[HSE06] SiO2/Si(110) stack, O atom (bonded to 2 Si at 1.62 to 1.66 Å with an angle of 142°; 3.3 Å from the defect's centre; 0.9 Å into the amorphous SiO2 from the interface) at a Si dangling bond (backed by three Si, a centre of the Pb family) (charge 0; spin moment 1 μB; 0.8 Å into the Si from the interface) in a stack (remark: one small model of the interface): ground-state intrinsic atomic orbital (IAO) charge on the oxygen atom = -0.90 e